Calculated properties

Crystal, Space group, System, Functional, Surface energy σ [J/m2]
Cr2Si2Y(101) surface, "I4/mmm, no. 139", a half layer of Y termination above Cr, DFT (r2SCAN), 1.99
PrPdZn, P-62m, "(10-10) surface, ending in Pr over Pd", DFT (r2SCAN), 1.26
half-Heusler yttrium platinum antimonide(100) surface, -, a half layer of Pt termination above YSb, DFT (r2SCAN), 1.20
AlNTi3(010) surface, "Cmcm, no. 63", a half layer of Al termination above 2 Ti, DFT (r2SCAN), 2.27
Cu2ScO4, C2/c, "(111) surface, ending in half a plane of Cu over 2 O", DFT (r2SCAN), 1.27
ringwoodite (magnesium orthosilicate), -, "(100) surface plane, a half layer of Mg2O4 termination above Si, Mg2O4 and Si", DFT (r2SCAN), 1.61
NbO, Pm-3m, "(110) surface, ending in half a plane of Nb2O2 over NbO", DFT (r2SCAN), 2.25
SrNi(CN)4·5H2O(11-2) surface, "C2/m, no. 12", SrN2H2 termination above C2N2H3O2, r2SCAN+rVV10, 0.29
wurtzite AlP, P63mc, "(11-20) surface, ending in AlP over AlP", DFT (r2SCAN), 0.94
Ru6Sc5W(010) surface, "Cmmm, no. 65", 2 Sc termination above 2 Ru, DFT (r2SCAN), 2.07
FeGa2Ir4Mg(101) surface, "P4/mmm, no. 123", a half layer of MgFe termination above 2 Ir, DFT (r2SCAN), 2.52
eta-AuSn4, Ccce, "(110) surface, ending in Sn over Sn", DFT (r2SCAN), 0.43